Computed values

We ran r²SCAN + 3- and 4-phonon and isotope scattering on monoclinic Ga₂O₃ (remark: not checked against measurements) and found that its mean inverse phonon lifetime at 1.5 THz and 300 K is 38 ns⁻¹, its mean inverse phonon lifetime at 2 THz and 300 K is 63 ns⁻¹, its mean inverse phonon lifetime at 3 THz and 300 K is 130 ns⁻¹, its mean inverse phonon lifetime at 4 THz and 300 K is 220 ns⁻¹ and its mean inverse phonon lifetime at 6 THz and 300 K is 320 ns⁻¹.
When the reaction O-HfCl3* + H2O → O-HfCl2(OH)* + HCl (co-reactant's ligand exchange; following O-H* + HfCl4 → O-HfCl3* + HCl; the grafted Hf is bonded to two O and one OH of the surface) on hydroxylated monoclinic ZrO₂(001) with 7.5 bridging OH/nm² (surface cell area 1.07 nm²) is calculated with transition-state theory on RPBE//r²SCAN+rVV10 (remark: r2SCAN+rVV10 missed its lab check on barriers; a higher saddle may lie on the way; a lower path may exist; other bonds change too; the barrier may be largely the molecule's release from another site; the products lie above the transition state), the log10 of the number of barrier crossings per second per free site from the gas at 1 Torr, 200 °C is -8.1, the log10 of the number of barrier crossings per second per free site from the gas at 1 Torr, 300 °C is -6.6, the log10 of the number of barrier crossings per second per free site from the gas at 1 Torr, 400 °C is -5.5, the log10 k (s⁻¹) for barrier crossing from the adsorbed state, 100 °C is -4.6, the log10 k (s⁻¹) for barrier crossing from the adsorbed state, 200 °C is -1.1 and the log10 k (s⁻¹) for barrier crossing from the adsorbed state, 300 °C is 1.2.
We ran r²SCAN on an O atom (bonded to 2 Ga and 1 Zn; 3.70 Å from the defect) at an O vacancy holding one H (charge +1; as H on metal; the missing O was bonded to 1 Ga and 3 Zn; nearest metals Ga at 1.9 Å, Zn at 2.1 Å, Zn at 2.7 Å, Zn at 3.3 Å and Zn at 3.4 Å) in amorphous InGaZnO4 of low density (5.53 g/cm³) (remark: such values missed their lab check; a learned potential made the glass) and found that its ¹⁷O quadrupolar coupling constant C_Q is 5.68 MHz and its quadrupole asymmetry parameter η is 0.31.
When an O atom (neighbours Zn at 2.00 Å (which has 4 O), In at 2.04 Å (4 O), Zn at 2.05 Å (4 O)) in amorphous phase of In-Ga-Zn-O with 5:1:6 cation stoichiometry (defect-free, melt-quenched sample 4, broadened by 1 eV, energy scale aligned to the experimental peak of ZnO) is calculated with r²SCAN with half a core hole (remark: such values missed their lab check; a learned potential made the glass), the oxygen K-edge XAS onset (0.25 Mb cross-section threshold) is 530.60 eV, the O K-edge XAS centroid (528–548 eV) is 538.30 eV, the position of the 1st of 3 absorption peaks at the O K edge is 533.9 eV, the energy of the 2nd of 3 peaks in the O K-edge XANES is 536.7 eV and the O K-edge absorption peak energy (3rd of 3 peaks) is 544.7 eV.
When CO₂ adsorbate on Ru/Si-terminated RuSi(110) in the CsCl structure is calculated with rev-vdW-DF2 (remark: this method missed its lab check), the adsorption energy E_ads (negative = bound) is -0.16 eV and the formation energy taking H₂O(g), CH₄(g) and H₂(g) as reference states is 1.82 eV.
We ran r²SCAN-D4/SMD//B3LYP-D4 on the oxidation of the Ge–Ge bond in the Ge model cluster Ge(GeH₃)(OH)₂-GeH₃ by aqueous Cl₂ (microsolvated by 3 additional waters, 1 mol/L etchant, concerted oxidation) (remark: this method missed its lab check; the change with temperature is unreliable; ωB97M-V's barriers for Ge and SiGe are far above those from measured etch rates) and found that its base-10 logarithm of the per-bond Eyring rate in s⁻¹ at 80 °C and an etchant concentration of 1 mol L⁻¹ is 4.4.
When a Si atom (bonded to 1 H at 1.47 Å, 1 O at 1.65 Å and 2 Si at 2.33 to 2.36 Å; 0.5 Å into the Si from the Si/SiO2 interface at the channel's lower face) in a stack of Al₂O₃/SiO₂/Si(001) is calculated with HSE06 ΔSCF (remark: atoms' shifts narrowly missed their lab check; one small model of the interface; the frozen core made Si's shifts 12% too large in test molecules), the Si 2p binding energy shift relative to the average inside the Si layer is 0.93 eV.
When S at the Ir/SiO₂ coincidence phase boundary, (111) plane of Ir against the O-terminated (0001) plane of α-quartz SiO₂ (1 solute per 0.83 nm², 13:4 surface unit cell match, twist angle 13.9°, SiO₂ strain -0.4% and -0.4%) is calculated with r²SCAN (remark: this method missed its lab check; an idealized interface, with no sites tried inside the SiO2; the partner has distorted; the fracture surfaces are metastable; the bare oxygen-rich face may have a lower form), the Δ(2γ_int) per solute atom in the Rice-Wang model, solute on the Ir fracture surface (negative = embrittling) is -2.08 eV and the Δ(2γ_int), solute on the Ir fracture surface is -0.40 J/m^2.
When a Zn atom (bonded to 5 O at 1.90 to 2.48 Å) in amorphous phase of In-Ga-Zn-O with 4:1:1 cation stoichiometry (non-defective cell, melt-quench realization 4) is calculated with HSE06 on r²SCAN geometries (remark: such values missed their lab check; a learned potential made the glass), the ⁶⁷Zn NQCC (C_Q) is 39.7 MHz.
We ran CCSD(T)//ωB97X-D3(BJ) on dissociative electron attachment to gas-phase MoOCl(OH) yielding MoO(OH)⁻ + Cl (remark: not checked against measurements; some of this molecule's thresholds have a large triples correction) and found that its thermodynamic threshold energy at 0 K is 3.21 eV.
We ran LAK + Boltzmann transport on D513 Cu2Al3(11-20) with 16.2 O atoms per nm², deposited at random and annealed (mean of 2 samples, 142 Å² surface cell) (remark: the same calculation in r2SCAN missed its lab check on pure metals; a wider cell would probably scatter more) and found that its 1 - p (0 for a specular surface) is 0.799, its excess resistivity × film thickness per surface, thick-film limit, mean over current directions is 22.73 μΩ cm nm, its (ρ − ρ_bulk)·d per surface of a thick film, current parallel to [0001] is 28.10 μΩ cm nm and its (ρ − ρ_bulk)·d per surface of a thick film, current parallel to [1-100] is 17.31 μΩ cm nm.
We ran PBEsol ΔSCF on r²SCAN+rVV10 geometries on a C atom (in C6H6N; bonded to H and 2 C; one of 5 alike) of the adsorbed product of the step OH* + aniline → NHPh* + H2O on amorphous SiO2 with 4.1 OH per nm² (coverage 0.69 per nm²) (remark: its lab check passed, but had no case like this; one small patch, and a learned potential made the glass; the surface is metastable, as it has a lower form; the product may have lower forms) and found that its C 1s XPS peak position on a binding-energy scale zeroed at the adsorbate-free surface's vacuum level and calibrated with one measured line is 289.98 eV.